DFT results

When Pb4HgTe5 [P3m1] is calculated with r2SCAN+rVV10, the formation energy is -0.40 eV per atom.
We ran r2SCAN+U on RbNaNiF6 [F-43m] and found that its formation energy is -2.32 eV per atom.
When Sc2O2S [P-3m1] is calculated with r²SCAN, the formation energy is -3.34 eV per atom. As measured, Sc2O2S (hexagonal, P63/mmc) has a formation enthalpy of -1828 kJ/mol, or -3.789 eV/atom (298 K).
We ran r²SCAN on Cr2UO6 [P-31m] and found that its formation energy is -2.81 eV per atom.
When Sr2RuRh3 [R-3m] is calculated with GGA-PBEsol, the formation energy is -0.05 eV per atom.
When Bi7Ni2Fe3O18 [P3] is calculated with r2SCAN+U, the formation energy is -1.37 eV per atom.
We ran rev-vdW-DF2 on AlCH [P4/nmm] and found that its formation energy is -0.04 eV per atom.
When KBSe2 [Fddd] is calculated with r2SCAN+rVV10, the formation energy is -0.71 eV per atom.
We ran GGA-PBEsol on Co2AsS3 [P2_1] and found that its formation energy is -0.53 eV per atom.
When Ba2Ti2SiO8 [Pc] is calculated with r²SCAN, the formation energy is -3.31 eV per atom.
We ran HSE06 on BaTl [Pm-3m] and found that its formation energy is -0.45 eV per atom.
When K2Zn(TeO3)2 [R-3m] is calculated with r²SCAN, the formation energy is -1.46 eV per atom.
When phosgenite-type Pb2(CO3)Br2 is calculated with r2SCAN+rVV10, the formation energy is -1.37 eV per atom.
We ran r2SCAN+rVV10 on PbReO4I [P3m1] and found that its formation energy is -1.52 eV per atom.
We ran r²SCAN on Sc2CP [P6_3/mmc] and found that its formation energy is -0.96 eV per atom.
When Na2Sr2PbO5 [C2/m] is calculated with r²SCAN, the formation energy is -2.04 eV per atom.
When IrTeI [P2_1/m] is calculated with r2SCAN+rVV10, the formation energy is -0.22 eV per atom.
When GaTeI [P3m1] is calculated with r2SCAN+rVV10, the formation energy is -0.47 eV per atom.
When K2NiF4-type Ba2SnO4 is calculated with HSE06, the formation energy is -2.40 eV per atom.
When TlPSe2S [Immm] is calculated with r2SCAN+rVV10, the formation energy is -0.30 eV per atom.
When Ba3ReN4I [I4/mcm] is calculated with r²SCAN, the formation energy is -0.88 eV per atom.
When filled skutterudite BaPt4Ge12 is calculated with r²SCAN, the formation energy is -0.37 eV per atom.
We ran r2SCAN+rVV10 on HgXe3 [P6_3/mmc] and found that its formation energy is -0.02 eV per atom.
We ran r2SCAN+rVV10 on NaBePO4 [P2_1/c] and found that its formation energy is -2.68 eV per atom.